ωB97M-V//r2SCAN+rVV10 gives CF2 adsorbed on hydroxylated hexagonal La2O3(0001), with 10.0 OH per nm² (coverage 0.83 per nm², reacted: split into CO (with O from the surface, unbound) and 2 × F (on La), 2 C-F bonds opened) (remark: not checked against measurements; one of several forms of this termination; the surface is metastable, as it has a lower form; other products may be lower) an adsorption energy of the reacted state relative to the gas-phase molecule (negative if exothermic) of -4.56 eV.
RPBE-D3//r2SCAN+rVV10 gives AlEt3 adsorbed on amorphous SiO2 with 4.1 Si-CH3 per nm² (coverage 0.69 per nm², reacted: split into AlC4H10 (on O) and C2H5 (on Si), 1 Al-C bond opened) (remark: not checked against measurements; one small patch, and a learned potential made the glass; counts from the monomer, though the vapour can be largely dimers; other products may be lower) an adsorption energy of the reacted state relative to the gas-phase molecule (negative if exothermic) of -1.81 eV.